{"compound": "In4SnSe8", "space_group": "R3m", "method": "LDA", "density of states within about 0.4 eV of the Fermi level [states/eV per atom]": 0.417}
{"compound": "NiCr₅S₈", "space_group": "P2/m", "method": "PBEsol", "density of states within about 0.4 eV of the Fermi level [states/eV per atom]": 0.490, "spin polarisation near the Fermi level [%]": 42.78, "largest spin moment on one atom [μB]": 2.761}
{"compound": "Sn₄Cu", "space_group": "P3₁21", "method": "BEEF-vdW", "density of states within about 0.4 eV of the Fermi level [states/eV per atom]": 0.491}
{"compound": "Co₇Cu₅", "space_group": "P3m1", "method": "BLYP", "density of states within about 0.4 eV of the Fermi level [states/eV per atom]": 0.848, "spin polarisation near the Fermi level [%]": -49.56, "largest spin moment on one atom [μB]": 1.552}
{"compound": "Pd₂V₂GeSi", "space_group": "Pmc2₁", "method": "PBEsol", "density of states within about 0.4 eV of the Fermi level [states/eV per atom]": 0.822, "spin polarisation near the Fermi level [%]": 31.10, "shear modulus (Hill average) [GPa]": 75.45, "Young's modulus (Hill average) [GPa]": 199.4, "largest spin moment on one atom [μB]": 0.839, "Poisson's ratio (Hill average)": 0.321}
{"compound": "Sn₄ZnAlIn₄Mg₂", "space_group": "I222", "system": "(010) biaxial strain, ε = -1.5%", "method": "r2SCAN", "density of states within about 0.4 eV of the Fermi level [states/eV per atom]": 0.340, "mean in-plane stress, positive in tension [GPa]": -1.579}
{"compound": "SnSiNi6Ge4", "space_group": "P6/mmm", "method": "PBEsol", "remark": "doubtful", "density of states within about 0.4 eV of the Fermi level [states/eV per atom]": 0.572}
{"compound": "orthorhombic perovskite strontium molybdate(IV)", "space_group": "Imma", "system": "(001) biaxial strain, ε = -1.6%", "method": "HSE06", "density of states within about 0.4 eV of the Fermi level [states/eV per atom]": 0.300, "energy relative to the unstrained cell [meV/atom]": 6.585, "mean in-plane stress, positive in tension [GPa]": -5.347}
{"compound": "InAuZr", "space_group": "P4₂/mmc", "method": "PBEsol", "density of states within about 0.4 eV of the Fermi level [states/eV per atom]": 0.716, "energy relative to the F-43m order [meV/atom]": 322.7}
{"compound": "InNbF₃", "space_group": "Pm3̄m", "method": "LDA", "remark": "doubtful: a missing or small moment may come from starting with too little spin, or none", "density of states within about 0.4 eV of the Fermi level [states/eV per atom]": 1.025}
{"compound": "Y₄SiPTe₂", "space_group": "Imma", "method": "r2SCAN", "density of states within about 0.4 eV of the Fermi level [states/eV per atom]": 0.260, "shear modulus (Hill average) [GPa]": 46.60, "Young's modulus (Hill average) [GPa]": 114.7, "Poisson's ratio (Hill average)": 0.231, "longitudinal speed of sound in a polycrystal [km/s]": 5.066, "transverse speed of sound in a polycrystal [km/s]": 2.998}
{"compound": "AlSc₃", "space_group": "Pm3̄m", "method": "PBEsol", "density of states within about 0.4 eV of the Fermi level [states/eV per atom]": 1.270}